With r2SCAN-D4/SMD//B3LYP-D4, we obtain for the reaction in which peroxyacetic acid oxidizes the Si–Ge bond of Si(OSiH₃)₂(GeH₃)-GeH₃, a molecular model of SiGe underneath its native oxide, in water (reactants plus 3 explicit H2O, etchant conc. 1 M, multistep oxidative route) (remark: this method missed its lab check; in ωB97M-V/SMD it lies below a neighboring minimum, so is no barrier from that side) a first transition-state free energy with respect to infinitely separated reactants (silicon–oxygen bond formation and hydrogen transfer, 25 °C) of 55.8 kJ mol⁻¹. With scalar-relativistic MP2, we obtain for an isolated neutral Al–Al atom pair (lowest-energy state found, zero impact parameter, as a function of c.m. collision energy) (remark: not checked against measurements) a minimum internuclear distance at a collision energy of 1 eV of 1.871 angstrom, a minimum internuclear distance at a collision energy of 3 eV of 1.730 angstrom, a minimum internuclear distance at a collision energy of 10 eV of 1.467 angstrom, a minimum internuclear distance at a collision energy of 30 eV of 1.133 angstrom, a minimum internuclear distance at a collision energy of 100 eV of 0.812 angstrom and a minimum internuclear distance at a collision energy of 300 eV of 0.594 angstrom.